La₂Al₇ in C2/m, no. 12, (112)-oriented surface | r²SCAN | WF: 3.75 eV